We ran HSE06 at r2SCAN's lattice on a nearest-neighbor Zn$_{Ga}$–Si$_{Ga}$ pair in gallium(III) phosphide (GaP) (charge state 0, Cs symmetry) and found that its mean bond length d_Si–P from the defect Si to its 4 nearest P atoms (64-atom host supercell, 1×1×1 k-mesh) is 2.280 Å.